First-principles data

Task: estimate the rev-vdW-DF2 result for tungsten incorporated at one Al lattice site 1.1 Å beneath the Al$_{3}$Ta(110) surface (Al-terminated).
Answer: height h of W above the top atoms of the bare surface -1.23 angstrom, off-center displacement of W 0.18 angstrom, distance between W and the closest Al atom 2.73 angstrom, distance between W and the closest Ta atom 2.77 angstrom, Bader charge on W -1.59 e and Δr$_{max}$ (host atoms) 0.11 angstrom

Q: What does rev-vdW-DF2 give for substitutional W at the Si site 2.1 Å below the Sc-terminated ScSi(010) surface (axes c < a < b, W relaxes off the site) (remark: a host atom moved far off its site)?
A: The height h of W above the top atoms of the bare surface is -1.37 angstrom, the off-center displacement of W is 1.06 angstrom, the distance between W and the closest Si atom is 2.51 angstrom, the distance between W and the closest Sc atom is 2.65 angstrom, the Bader charge on W is -1.19 e and the Δr$_{max}$ (host atoms) is 1.32 angstrom.

Q: What does rev-vdW-DF2 give for W in place of one Mo atom 0.1 Å below the Mo/Si-terminated tetragonal MoSi2(110) surface?
A: The height h of W above the top atoms of the bare surface is -0.11 angstrom, the off-center displacement of W is 0.01 angstrom, the distance between W and the closest Si atom is 2.51 angstrom, the Bader charge on W is 0.00 e and the Δr$_{max}$ (host atoms) is 0.02 angstrom.

Task: estimate the rev-vdW-DF2 result for substitutional W at the Ni site 0.7 Å below the Si-terminated NiSi$_{2}$(111) surface.
Answer: height h of W above the top atoms of the bare surface -0.47 angstrom, off-center displacement of W 0.25 angstrom, distance between W and the closest Si atom 2.48 angstrom, Bader charge on W -0.06 e and Δr$_{max}$ (host atoms) 0.37 angstrom

Q: What does rev-vdW-DF2 give for W in place of one Ti atom 4.2 Å below the TiN(100) surface?
A: The height h of W above the top atoms of the bare surface is -4.20 angstrom, the off-center displacement of W is 0.04 angstrom, the distance between W and the closest N atom is 2.13 angstrom, the Bader charge on W is 1.65 e and the Δr$_{max}$ (host atoms) is 0.07 angstrom.

Task: estimate the rev-vdW-DF2 result for W in place of one Si atom in the top plane of the Si-terminated TaSi2(10-12) surface.
Answer: height h of W above the top atoms of the bare surface 0.18 angstrom, off-center displacement of W 0.77 angstrom, distance between W and the closest Si atom 2.45 angstrom, distance between W and the closest Ta atom 2.54 angstrom, Bader charge on W -0.25 e and Δr$_{max}$ (host atoms) 0.23 angstrom

Q: What does rev-vdW-DF2 give for substitutional W at the Ti site 1.1 Å below the Si/Ti-terminated Ti$_{5}$Si$_{3}$(0001) surface?
A: The height h of W above the top atoms of the bare surface is -1.18 angstrom, the off-center displacement of W is 0.05 angstrom, the distance between W and the closest Si atom is 2.55 angstrom, the distance between W and the closest Ti atom is 2.67 angstrom, the Bader charge on W is -0.06 e and the Δr$_{max}$ (host atoms) is 0.06 angstrom.

Task: estimate the rev-vdW-DF2 result for W-doped Pd(111) (one substitutional dopant, site 4.5 Å below the surface).
Answer: height h of W above the top atoms of the bare surface -4.49 angstrom, off-center displacement of W 0.02 angstrom, distance between W and the closest Pd atom 2.69 angstrom, Bader charge on W 1.18 e and Δr$_{max}$ (host atoms) 0.05 angstrom